Simulation summary

| formula | symmetry | case | theory | remark | ideal strength (true stress, limited by phonon instability) [GPa] | equibiaxial engineering strain at the onset of instability [%] |
|---|---|---|---|---|---|---|
| tantalum trialuminide | No. 139 | D0₂₂ lattice under equibiaxial tension in (110), out-of-plane stress relaxed | r²SCAN | not checked against measurements; approximate; only a few wavevectors were tested | 24.7 | 13.4 |